DFT results

Y2C electride (R-3m), (11-20) surface, 7.2 Å film / PBE / density of states within about 0.2 eV of the Fermi level: 0.885 states/eV per atom
Ge2NiTi, (110)-oriented film, about 10 Å thick (on the ordered crystal's own axes) / PBE / density of states within about 0.2 eV of the Fermi level: 0.655 states/eV per atom